DFT results

Calculations on Na4ZnPd3O8 (space group C2/m) with DFT (r2SCAN) yield a distance to the next valence band of 0.54 eV.
With DFT (r2SCAN), we obtain for AgCuY2 (space group P4/mmm) a states at the Fermi level of 0.55 per eV per atom.
Calculations on Y3IrAl3Ge2 (space group P-62m) with DFT (r2SCAN) yield a permittivity at 633 nm (ε1) of 13 and a permittivity at 633 nm (ε2) of 21.
With r2SCAN shifted to the HSE06 gap, we obtain for NaScB4H16 (space group Cmcm) a refractive index at long wavelengths of 1.61, an electronic permittivity of 2.58, a refractive index at 589 nm of 1.63, a birefringence at long wavelengths of 0.003, a birefringence at 589 nm of 0.003 and a Abbe number of 36.
Calculations on Ni12LaB6 (space group Cmc2_1) with DFT (r2SCAN) yield a nearest neighbours (Ni–B) of 1.99 Å and a nearest neighbours (La–B) of 3.07 Å.
With r2SCAN+rVV10, we obtain for Rb2InBr3 (space group C2/c) a mean Bader basin volume (Rb) of 29.4 Å³, a mean Bader basin volume (In) of 34.7 Å³ and a mean Bader basin volume (Br) of 44.6 Å³.
Calculations on WSnF5 (space group C2/c) with r2SCAN+U yield a mean spins with what they induce (W) of 3 μB.
With hybrid DFT (HSE06), we obtain for HoLu2N3 (space group P-3m1) (remark: 4f levels left out) a calculated least direct gap of 1.50 eV.
Calculations on YAs2O4Cl (space group P42_12) with r2SCAN+SOC yield a valence spin splitting of 16 meV, a conduction spin splitting of 9 meV and a conduction spin splitting coefficient α of 0.14 eV Å.
Calculations on PrHAt2 (space group R3m) with r2SCAN+rVV10 shifted to the HSE06 gap yield a refractive index at long wavelengths of 2.46, an electronic permittivity of 6.06, a refractive index at 589 nm of 2.62, a birefringence at long wavelengths of 0.013, a birefringence at 589 nm of 0.003 and a Abbe number of 12.
With r2SCAN+rVV10, we obtain for La2SrBa3Te6 (space group C2/m) a formation energy of -1.98 eV per atom.
With r2SCAN+U, we obtain for UInBa2O6 (space group I4/m) an electron density of states mass of 4.3 m_e, an effective density of conduction states at 300 K of 2.2e+20 per cm³, a distance to the next conduction band of its spin of 0.08 eV, a hole density of states mass of 35 m_e, an effective density of valence states at 300 K of 5.2e+21 per cm³ and a distance to the next valence band of its spin of 1.08 eV.
With DFT (r2SCAN), we obtain for PtRuZr6 (space group I4/mmm) a width of hyperbolic range of 0.00 eV and a mean interband ε2 from 800 to 2500 nm of 49.
With DFT (r2SCAN), we obtain for BaMg6 (space group Pnma) a calculated band gap of 0.00 eV.
Calculations on AgIrRb2H6 (space group P-3m1) with r2SCAN shifted to the HSE06 gap yield a refractive index at long wavelengths of 1.87, an electronic permittivity of 3.49, a refractive index at 589 nm of 1.92, a birefringence at long wavelengths of 0.186, a birefringence at 589 nm of 0.227 and a Abbe number of 21.
With DFT (r2SCAN), we obtain for Ta6Rh5Pt (space group Immm) a bulk modulus of 259 GPa.
Calculations on V3Pd2TeS6 (space group P-62m) with DFT (r2SCAN) yield a reflectance (450 nm) of 42 %, a reflectance (550 nm) of 47 %, a reflectance (633 nm) of 47 % and a reflectance (650 nm) of 46 %.
With r2SCAN+rVV10, we obtain for Ga2HfCl6 (space group P-31m) a mean Bader basin volume (Ga) of 23.5 Å³, a mean Bader basin volume (Hf) of 11.6 Å³ and a mean Bader basin volume (Cl) of 31.7 Å³.
With DFT (r2SCAN), we obtain for RhV8 (space group I4/mmm) a width of hyperbolic range of 0.00 eV and a mean interband ε2 from 800 to 2500 nm of 47.
With DFT (r2SCAN), we obtain for AgPt5 (space group Cmmm) an elastic constant (C11) of 304 GPa, an elastic constant (C12) of 191 GPa, an elastic constant (C13) of 213 GPa, an elastic constant (C22) of 298 GPa, an elastic constant (C23) of 210 GPa and an elastic constant (C33) of 302 GPa.
Calculations on IrRbH2Cl8 (space group P-1) with r2SCAN+rVV10 yield a volume of 22.6 Å³ per atom.
With DFT (r2SCAN), we obtain for NiTaSi (space group P2_1/m) a unscreened plasma energy of free electrons of 1.77 eV, a least unscreened plasma energy over polarisations of 1.44 eV, a lowest plasmon of 21.26 eV, a sunlight absorbed by an opaque piece of 47 %, a daylight through a 10 nm film of 22 % and a width of hyperbolic range of 0.00 eV.
Calculations on Zr2TeS3 (space group C2/m) with r2SCAN+rVV10 yield a bulk modulus of 29 GPa.
With r2SCAN+rVV10, we obtain for Pu3NpCs3Te8 (space group R-3m) a formation energy of -1.38 eV per atom.
With hybrid DFT (HSE06), we obtain for Cs3U2SCl10 (space group I4/mmm) a calculated band gap of 1.14 eV.
Calculations on Ir2SrB2 (space group Fddd) with DFT (r2SCAN) yield a colour CIELAB (L*) of 70, a colour CIELAB (a*) of 0.00, a colour CIELAB (b*) of -1 and a colour CIELAB (C*) of 1.
Calculations on chernovite (YAsO4) with r2SCAN shifted to the HSE06 gap yield a refractive index at 589 nm (across c) of 1.78 and a refractive index at 589 nm (along c) of 1.87.
With DFT (r2SCAN), we obtain for CoMnTi2 (space group P4/mmm) a nearest neighbours (Ti–Co) of 2.56 Å and a nearest neighbours (Ti–Mn) of 2.56 Å.
With r2SCAN+rVV10, we obtain for Rb2TlAg2Br7 (space group I4/mmm) an absorption of a small sphere in water (400 to 700 nm) of 8.9 μm²/μm³ and an absorption of a small sphere in water (700 to 1350 nm) of 29 μm²/μm³.
With DFT (r2SCAN), we obtain for GaRhYCa (space group Amm2) a unscreened plasma energy of free electrons of 3.63 eV, a least unscreened plasma energy over polarisations of 3.31 eV, a lowest plasmon of 13.25 eV, a plasmonic quality −ε1/ε2 at 633 nm of 0.40, a sunlight absorbed by an opaque piece of 38 % and a daylight through a 10 nm film of 29 %.
Calculations on Bi5ZnBa2 (space group I4mm) with r2SCAN+rVV10 yield a mean Bader charge (Ba) of 1.23 e, a mean Bader charge (Zn) of 0.00 e and a mean Bader charge (Bi) of -0.49 e.
Calculations on Rh4La2Sb3Te (space group P-4m2) with DFT (r2SCAN) yield an electrons per atom (filled shells, Te 5p) of 3.9 and a band centre from the Fermi level (filled shells, Te 5p) of -4.96 eV.